With rev-vdW-DF2//r2SCAN+rVV10, we obtain for the etch step (*O)SiF3 + HF(g) + HF(g) → *OH + HF(g) + SiF4(g) (HF breaking the last Si-O back bond, with a second HF as the proton's relay; once the site has reacted with 2 HF) on amorphous SiO₂ surface with an OH density of 4.1 nm⁻² (at a site where one Si atom starts bonded to F at 1.56, F at 1.57, F at 1.57, O at 1.60 Å, 1.45 nm² cell) (remark: not checked against measurements; one patch of a glass that a learned potential made; one site of one small amorphous model; the surface is metastable, as it has a lower form) a co-adsorption energy of both molecules before reaction (negative if bound) of -0.91 eV, a reaction energy ΔE = E(separated products) − E(separated reactants) of -0.07 eV, a lowest reaction energy found among the sites, separated reactants to separated products of -0.26 eV and a reaction energy from the separated reactants to the adsorbed products, before desorption of -0.79 eV. Calculations on the etch step (*Si)2Si(OH)2 + H2O(g) + NH3(g) → (*Si)Si(OH)3 + *SiH + NH3(g) (H2O breaking the Si-Si back bond, with NH3 as the proton's relay; once the site has reacted with 1 H2O) on Si(100)-(2×1):H with one H on each dimer atom (1.18 nm² cell) with HSE06-D3(BJ)//r2SCAN+rVV10 with a ωB97M-V cluster correction (remark: not checked against measurements) yield a co-adsorption energy of both molecules before reaction (negative if bound) of -0.97 eV, a reaction energy ΔE = E(separated products) − E(separated reactants) of -0.87 eV, a reaction energy from the separated reactants to the adsorbed products, before desorption of -1.37 eV and a desorption energy of the gaseous reaction product of 0.50 eV.